Measurements on Er (P63/mmc) find an ordered moment of 9 μB (hcp, for Er, neutron diffraction). Within DFT-LDA, Er (P63/mmc) is found to have a density of states within about 0.2 eV of the Fermi level of 16.27 states/eV per atom, a mean Fermi velocity of 0.264 10⁵ m/s, a spin polarisation near the Fermi level of -93.80 % and a largest spin moment on one atom of 2.325 μB.